Simulation summary

Zn<sub>4</sub>HgMg<sub>3</sub>S<sub>8</sub> (R3m, rhombohedral) by PBEsol → formation energy -0.9 eV/atom
BN (110) surface (F-43m, cubic), slab thickness = 16.7 Å by r²SCAN (remark: doubtful: it includes the strain energy of another functional's geometry) → γ<sub>surf</sub> 3.0 J m⁻²
Ge5C (P3m1), (11-20) surface, 7.5 Å film by PBEsol → IP 4.5 eV
SnGe<sub>2</sub>SiO<sub>8</sub> (Pm, monoclinic) by MACE-MPA-0 (machine-learned potential) → bulk modulus B<sub>0</sub> 212 GPa